Simulation summary

compound, space group, method, net magnetic moment μ [Bohr magnetons per atom]
TaRh₂Zn, Fm-3m, r2SCAN, 0.00
Cs₂Cd₂IBr₅, I422, r2SCAN+rVV10, 0.00